Calculated properties

According to HSE06 ΔSCF on r2SCAN+rVV10 geometries, a surface Hf atom (bonded to 6 O and H; 1.6 Å below the adsorbate-free surface's top heavy atom) beside the adsorbed product of the step O-Hf(NEtMe)3* → O-HfH(NEtMe)2* + MeN=CHMe (earlier: Hf(NEtMe)4 binds at O-H and loses NEtMe as HNEtMe) on hydroxylated m-HfO₂(1̄11) with terminal and bridging OH coverages of 2.3 and 2.3 nm⁻² (adsorbate coverage of 0.76 per nm²) (remark: its lab check passed, but had no case like this; the product may have lower forms; less sure for a transition metal in a compound) has a ΔEB(Hf 4f7/2) relative to the substrate line of -0.02 eV.